When Hf2ZrGa4 (I4/mmm) is calculated with r²SCAN, the resistivity–mean free path product along the worst axis is 17.6 ×10⁻¹⁶ Ω m².